DFT results

Within PBEsol, vanadium-site molybdenum in rocksalt VC (Fm-3m, #225) (1 out of 16) is found to have a density of states within about 0.4 eV of the Fermi energy of 0.553 states/eV per atom.
Within r2SCAN, ZrHf<sub>2</sub>CN<sub>2</sub> (I4mm, #107) is found to have a density of states within about 0.4 eV of the Fermi energy of 0.235 states/eV per atom.
WTaCN (Pmm2, #25) was studied in LDA, where its density of states within about 0.4 eV of the Fermi energy equals 0.106 states/eV per atom.
Tellurium-site chlorine (site 1 of 2) in ScTe (P6<sub>3</sub>/mmc, #194) (Cl doping level: 25%) was studied in PBE, where its density of states within about 0.4 eV of the Fermi energy equals 0.843 states/eV per atom.